crystal, symmetry, system, theory, remark, result
"hfac⁻ formation by DEA to gaseous Mg(OH)(1,1,1,5,5,5-hexafluoropentane-2,4-dionato), with Mg(OH) as the neutral co-fragment", -, hfac: hexafluoroacetylacetonato, PBE0-D3(BJ)//ωB97X-D3(BJ), not checked against measurements, thermochemical threshold energy at 0 K 1.24 eV
alpha-Al2O3, R-3c, "Y on Al's site next to Y on Al's site, in its lowest form at each charge", DD-r2SCAN, not checked against measurements, "relaxation volume (charge 0) 25.3 Å³; slope of the formation energy with tensile biaxial strain in the (001) plane (charge 0) -928 meV/%; slope of the formation energy with tensile strain under uniaxial stress along [100] (charge 0, minimum over orientations) -343 meV/%; slope of the formation energy with tensile strain under uniaxial stress along [100] (charge 0, maximum over orientations) -320 meV/%"